Computed values

Cs2RbCoO3 [P213] was studied in PBE+U, where its largest atomic spin magnetic moment equals 2.860 μB.
Within PBE, monoclinic CuAlSb4O12 [P2/m] is found to have a largest atomic spin magnetic moment of 0.168 μB.